Calculated properties

Within r2SCAN+SOC, Pd2Ag2Al (110) [No. 139] (slab thickness = 8.2 Å) is found to have a surface energy of 1.31 J/m².